crystal	space group	theory	formation enthalpy [eV/atom]
Sc5Bi2As2	Cmce	r2SCAN	-1.07
Ca28Ga11	Imm2, No. 44	r2SCAN	-0.36
CrUSe3	Pnma	r2SCAN	-1.28
Cr4RhPd	F-43m, No. 216	r2SCAN	0.23
Rb3OCl	Pnma, No. 62	r2SCAN+rVV10	-1.60
ScZrNi2Sn2	R3m, No. 160	r2SCAN	-0.69
ThAs	Fm-3m	r2SCAN+rVV10	-1.60
CaAuZnGe2	I-4m2, No. 119	r2SCAN	-0.45
Zr2Ru	Cmcm, No. 63	r2SCAN	-0.45
SrSn2Ge2	P-3m1, No. 164	r2SCAN	-0.26
MnNpBr5	C2/c	r2SCAN+U+rVV10	-1.52
CmV(PO4)2	C2, No. 5	r2SCAN+U	-2.89